HISS predicts that Ti9O17 [P-1] (-1% biaxial strain in the (010) plane) has a DOS near EF (about ±0.4 eV) of 0.277 states/eV per atom.

r2SCAN gives barium niobium oxide (BaNb5O8) [P4/m] (biaxially strained by +0.75% in the (001) plane) a DOS near EF (about ±0.4 eV) of 0.168 states/eV per atom, a ΔE vs. the undeformed cell of 1.870 meV/atom and an avg. in-plane stress (+ = tension) of 2.941 GPa.

vdW-DF-C09 predicts that barium silver copper fluoride (BaAg2CuF8) [I-4] (remark: doubtful: the run may have ended in a false, metastable or unconverged electronic or spin state) has a DOS near EF (about ±0.4 eV) of 0.372 states/eV per atom and a maximum local spin moment of 0.000 μB.

r2SCAN+rVV10 gives Mo2Pt2Se5Te3 [Pm] a DOS near EF (about ±0.4 eV) of 0.588 states/eV per atom.

PBEsol predicts that Co6Al5Ga3 intermetallic [Pm] (ordered Pm structure with 75% unlike-atom pairs) has a DOS near EF (about ±0.4 eV) of 0.712 states/eV per atom.

HSE06 gives Fe5Co2Ni5 intermetallic [C2/m] a DOS near EF (about ±0.4 eV) of 0.284 states/eV per atom, a spin polarisation of the electronic states near the Fermi level of -30.35 % and a maximum local spin moment of 3.279 μB.

HSE06 gives W7Co6 intermetallic [R-3m] (biaxially strained by +2.4% in the (10-10) plane) a DOS near EF (about ±0.4 eV) of 0.512 states/eV per atom.

SOGGA11 gives UMo6S8 [R-3] (+2% biaxial strain in the (10-10) plane) a DOS near EF (about ±0.4 eV) of 0.493 states/eV per atom, a spin polarisation of the electronic states near the Fermi level of 71.28 % and a maximum local spin moment of 2.144 μB.

rev-vdW-DF2 predicts that CuP2VS6 [P2/c] (remark: not the ground state) has a DOS near EF (about ±0.4 eV) of 0.533 states/eV per atom, a spin polarisation of the electronic states near the Fermi level of 8.46 % and a maximum local spin moment of 1.396 μB.

r2SCAN+D3(BJ) gives tungsten tantalum selenide (WTa3Se8) [P-6m2] a DOS near EF (about ±0.4 eV) of 0.496 states/eV per atom.

TPSS gives Cr6SnSi [R-3] a DOS near EF (about ±0.4 eV) of 0.835 states/eV per atom.

HSE06 predicts that scandium nickel germanide (Sc2Ni2Ge3) [Cmcm] has a DOS near EF (about ±0.4 eV) of 0.333 states/eV per atom.

SOGGA gives WNb10 intermetallic [C2/m] a DOS near EF (about ±0.4 eV) of 1.308 states/eV per atom.

r2SCAN gives MnFe3 intermetallic [Pmma] a DOS near EF (about ±0.4 eV) of 0.721 states/eV per atom, a spin polarisation of the electronic states near the Fermi level of 18.15 % and a maximum local spin moment of 2.708 μB.

r2SCAN+rVV10 gives HfZrSn2Se2Te6 [Pm] a DOS near EF (about ±0.4 eV) of 0.374 states/eV per atom.

LDA predicts that Ir2Rh4Al3Ga3 intermetallic [Pmmm] (ε_[100] = +2.4%, uniaxial) (remark: doubtful: the average over energy may be far from the value at the Fermi level itself, and can even change the other way) has a DOS near EF (about ±0.4 eV) of 0.346 states/eV per atom.

rev-vdW-DF2 predicts that PtSn4 [P3121] has a DOS near EF (about ±0.4 eV) of 0.400 states/eV per atom.

BEEF-vdW gives Sc8MnCu2 intermetallic [C2/m] a DOS near EF (about ±0.4 eV) of 1.058 states/eV per atom.

rVV10 predicts that Mo4VSTe9 [Cm] has a DOS near EF (about ±0.4 eV) of 0.471 states/eV per atom.

SOGGA gives ScTiHf2Pd12 intermetallic [I4/mmm] (ε_[100] = -1%, uniaxial) a DOS near EF (about ±0.4 eV) of 0.193 states/eV per atom, a ΔE vs. the undeformed cell of 1.322 meV/atom and a tension-positive uniaxial stress of -2.876 GPa.

r2SCAN predicts that Cu3AsS3Se [Aem2] has a DOS near EF (about ±0.4 eV) of 0.213 states/eV per atom and a relative energy E_rel (reference: Cm ordering) of 0.784 meV/atom.

PBEsol gives Sr3Cr2O8 [R-3m] (-0.75% uniaxial strain along [0001]) a DOS near EF (about ±0.4 eV) of 0.383 states/eV per atom, a spin polarisation of the electronic states near the Fermi level of 97.82 %, a ΔE vs. the undeformed cell of 0.400 meV/atom and a tension-positive uniaxial stress of -1.197 GPa.

PBEsol gives ErPSe4 [I41/amd] a DOS near EF (about ±0.4 eV) of 1.026 states/eV per atom, a spin polarisation of the electronic states near the Fermi level of -73.67 % and a maximum local spin moment of 2.652 μB.

MS0 predicts that Mn2Zn5Ga intermetallic [Pbam] has a DOS near EF (about ±0.4 eV) of 0.404 states/eV per atom, a spin polarisation of the electronic states near the Fermi level of -38.81 % and a maximum local spin moment of 3.405 μB.